DFT results

Cr5Al (Cmmm, No. 65) | r2SCAN | average Cr Bader charge: -0.09 e | average Al Bader charge: 0.46 e
MnMo6Te6 (C2/m, No. 12) | r²SCAN+rVV10 | saturation magnetisation μ_0M_s: 0.17 T | spin polarisation at the Fermi level: -54 %
Fr4BeBi2 (R-3m, No. 166) | r²SCAN+rVV10 | energy separation ΔE to the next valence band: 0.21 eV
γ-anhydrous calcium sulfate (P6_222, No. 180) | r2SCAN | zz component of the Ca electric-field-gradient tensor in its principal axis system: -2.80 ×10²¹ V/m² | electric field gradient asymmetry η at the calcium nucleus: 0.01 | absolute value of the nuclear quadrupole coupling constant of calcium: 2.76 MHz | frequency of the uppermost Ca NQR line: 0.591 MHz | zz component of the S electric-field-gradient tensor in its principal axis system: 0.26 ×10²¹ V/m² | electric field gradient asymmetry η at the sulfur nucleus: 0.78
Rb2LiAlSb2 (Ibam) | r²SCAN+rVV10 shifted to the HSE06 gap | n_∞: 2.70 | high-frequency dielectric constant ε_∞: 7.29 | index of refraction n for 589 nm light: 3.35 | birefringence Δn at long wavelengths: 0.192 | double refraction for 589 nm light: 0.423 | energy at which direct absorption first reaches 1 per micrometre: 2.11 eV
SrYGe3 (Cmcm, No. 63) | r2SCAN | ρλ along the worst axis: 50.3 ×10⁻¹⁶ Ω m²
Sr2MgCl6 (P2_1/c, No. 14) | r²SCAN+SOC | VB spin splitting: 0.00 meV | k-linear spin-splitting coefficient of the valence band: 0.00 eV Å | magnitude of the conduction-band spin splitting: 0.00 meV | linear spin-splitting coefficient of the conduction band: 0.00 eV Å
Ca2AgFeO3Se (P4/nmm, No. 129) | r2SCAN | energy separation to the next valence band of the same spin: 0.00 eV
C4H6O7Sr (P2_1, No. 4) | r²SCAN+rVV10 | zz component of the Sr electric-field-gradient tensor in its principal axis system: 3.61 ×10²¹ V/m² | electric field gradient asymmetry η at the strontium nucleus: 0.86 | absolute value of the nuclear quadrupole coupling constant of strontium: 26.6 MHz | frequency of the uppermost Sr NQR line: 4.16 MHz
Sr2Pd3AuGa4 (P-4m2) | r2SCAN | bulk elastic modulus: 85 GPa
La4CuNiO8 (C2/m, No. 12) | r²SCAN+U | magnetization M: 0.00 Bohr magnetons per atom
caesium tetrafluoroaluminate (P-62m, No. 189) | r2SCAN | average Bader volume of Cs: 32.7 Å^3 | average Bader volume of Al: 3.0 Å^3 | average Bader volume of F: 14.4 Å^3
Tm3AuO6 (P-1) | r²SCAN shifted to the HSE06 gap | refractive index n at 37° from [100] (λ = 589 nm): 1.96 | index of refraction at 589 nm for light polarized 25° from the c-axis: 2.19 | principal refractive index at 589 nm (12° from b): 2.29
Cu3Au2Zn4 (C2/m, No. 12) | r2SCAN | average Cu Bader charge: 0.06 e | average Au Bader charge: -0.81 e | average Zn Bader charge: 0.37 e
BaSrIn2Sn2 (P6_3/mmc, No. 194) | r2SCAN | ρλ along the worst axis: 206 ×10⁻¹⁶ Ω m²
Pt8Ge (I4/mmm) | r2SCAN | number of electrons in occupied 5d states per Pt atom: 9.0 | DOS-weighted average of E − E_F over occupied Pt 5d states: -3.44 eV | number of electrons in occupied 4s states per Ge atom: 1.5 | DOS-weighted average of E − E_F over occupied Ge 4s states: -9.57 eV | number of electrons in occupied 4p states per Ge atom: 2.6 | DOS-weighted average of E − E_F over occupied Ge 4p states: -5.41 eV